First-principles data

## amorphous Si3N4 surface with 4.3 NH2 nm⁻² and 4.3 NH nm⁻², octylphosphonic acid adsorbed, simulation cell cross-section 2.33 nm²
r2SCAN+rVV10 results
remark: one patch of a glass that a learned potential made; the slab has a lower form
nearest-neighbour distance from the molecule's H to surface N: 1.41 angstrom
nearest-neighbour distance from the molecule's O to surface H: 1.77 angstrom
maximum O-H bond strain in the molecule on adsorption: 15 %
q_Bader of the adsorbed molecule: -0.19 e